Simulation summary

HSE06 run on Bi2InCrO6 (bismuth indium chromium oxide) (space group P21/c) finished: size of the largest magnetic moment inside any chromium atomic sphere = 2.48 μB
HSE06 run on scheelite-type CrO4Y finished: size of the largest magnetic moment inside any chromium atomic sphere = 0.80 μB
HSE06 run on MnVP2O7 (space group C2) finished: size of the largest magnetic moment inside any manganese atomic sphere = 4.28 μB, size of the largest magnetic moment inside any vanadium atomic sphere = 2.28 μB
HSE06 run on AsO5U (space group C2/c) finished: size of the largest magnetic moment inside any uranium atomic sphere = 0.87 μB